tetragonal Ga₅Al₂Sb₇ (I4̄m2) (+1.2% uniaxial strain parallel to [001]) was studied in PBEsol, where its directionally averaged hole effective mass (harmonic mean) equals 0.056 m₀, its E(ε) − E(0) equals 0.692 meV per atom and its longitudinal stress in uniaxial tension (+) or compression (−) equals 0.692 GPa.
rhombohedral C₅N₄ (R3c) ((112̄0)-plane biaxial strain: +1%) was studied in r2SCAN+D3(BJ) (remark: doubtful: two programs disagree under rev-vdW-DF2), where its directionally averaged hole effective mass (harmonic mean) equals 2.812 m₀.
Within r²SCAN, Ba2TiO3F2 (P4/nmm) is found to have a directionally averaged hole effective mass (harmonic mean) of 1.568 m₀.
Within HLE16, NiAs-type barium oxide (P6₃/mmc) (-3% biaxial (101̄0) strain at constant perpendicular cell length) is found to have a directionally averaged hole effective mass (harmonic mean) of 1.116 m₀.
trigonal W₃Se₂Te₄ (P3m1) was studied in PBEsol, where its directionally averaged hole effective mass (harmonic mean) equals 0.644 m₀.
triclinic C₆H₅BrN₂ (P1̄) (P = 1 GPa) was studied in HSE06+D3 (remark: doubtful), where its directionally averaged hole effective mass (harmonic mean) equals 3.729 m₀.
Within HLE16, monoclinic Mg₃CrN₄ (C2/m) (remark: doubtful) is found to have a directionally averaged hole effective mass (harmonic mean) of 1.497 m₀.
Pb2TiSiO6 (P4/mmm) was studied in PBEsol, where its directionally averaged hole effective mass (harmonic mean) equals 0.385 m₀.
Within r²SCAN, Ga2Al3PAs4 (Imm2) is found to have a directionally averaged hole effective mass (harmonic mean) of 0.232 m₀.
HgZn5S5Se (P3m1) was studied in r²SCAN, where its directionally averaged hole effective mass (harmonic mean) equals 0.527 m₀ and its median of the optical transition energies equals 6.306 eV.
orthorhombic NaAuSe (Cmcm) was studied in r²SCAN, where its directionally averaged hole effective mass (harmonic mean) equals 0.707 m₀.
Ga2Si2O7 (C2/m) (-1.2% uniaxial strain along [001]) was studied in GLLB-SC (remark: doubtful: the differences between the cells may be largely numerical noise or rounding), where its directionally averaged hole effective mass (harmonic mean) equals 1.708 m₀.
Within PBEsol, orthorhombic In₂AsPS₆ (Pmmn) is found to have a directionally averaged hole effective mass (harmonic mean) of 0.688 m₀, a maximum zone-centre vibrational frequency of the computational cell of 610.6 cm^-1 and a relative energy vs. Imm2 ordering of -0.403 meV per atom.
orthorhombic CdMgSe₂ (Cmc2₁) was studied in TM, where its directionally averaged hole effective mass (harmonic mean) equals 0.469 m₀.
Within GLLB-SC, LiAgIn2Se4 (I-4) (-1% biaxial strain in the (100) plane) is found to have a directionally averaged hole effective mass (harmonic mean) of 0.412 m₀.
Within r2SCAN+D3(BJ), triclinic C₁₀H₁₀O₄Te₂ (P1̄) is found to have a directionally averaged hole effective mass (harmonic mean) of 1.199 m₀.